At the AM05 level, NaFeH3 [P63/mmc] (spins up-up-down-down) shows a magnetic moment of 0.0 μB per atom.
According to PBEsol, tetragonal Fe2CoAlC [P4/mmm] has a magnetic moment of 0.4 μB per atom.
According to r2SCAN, trigonal Pb3FeNb2O9 [P-3m1] (constrained to the Ba3FeNb2O9 lattice) has a magnetic moment of 0.3 μB per atom.
According to SCAN+rVV10, tetragonal RbMnS2 [I-4m2] (remark: not the ground state) has a magnetic moment of 1.0 μB per atom.